First-principles data

We ran r2SCAN on r2SCAN+rVV10 geometries on a surface Ir atom (bonded to 9 Ir, and to O of the adsorbate; 1.2 Å below the adsorbate-free surface's top heavy atom) beside intact adsorbed acetylacetone (enol) on Ir(111), with a quarter layer of O in fcc hollows (2×2) (coverage 0.98 per nm²) (remark: a bond of the surface opens) and found that its Bader charge of Ir (ground state) is 0.19 e and its Bader charge of Ir (with the core hole, counting its charge) is 0.02 e.